When a pair made of a calcium-for-hafnium substitution and interstitial copper in monoclinic hafnium oxide (charge 0, spin 1/2, about C1 symmetry, nucleus: O with 1 Cu at 1.93 Å and 3 Hf at 2.14 to 2.21 Å, 1.93 Å from the atom with the most spin) is calculated with PBEsol on HSE06 geometries, the isotropic ¹⁷O hyperfine constant A_iso is -26.7 MHz, the ¹⁷O anisotropic HFCC A_aniso (A∥ = A_iso + 2A_aniso) is -17.9 MHz, the quadrupolar coupling constant χ of oxygen-17 is -3.34 MHz and the integrated spin magnetization in the atom's Voronoi volume is 0.106 electrons.